At the LDA level, K2RuI6 (Fm-3m) (remark: doubtful: it includes the strain energy of another functional's geometry) shows a formation energy of -0.95 eV/atom.

At the r2SCAN level, Cr2Ta2C3 (C2/m) shows a formation energy of -0.42 eV/atom.

According to MACE-MPA-0 (machine-learned potential), monoclinic ZnPt$_{2}$Si (P2$_{1}$/m) has a formation energy of -0.62 eV/atom.

According to OFR2, Cd3HgZn6S10 (Pm) (remark: doubtful: it includes the strain energy of another functional's geometry) has a formation energy of -0.75 eV/atom.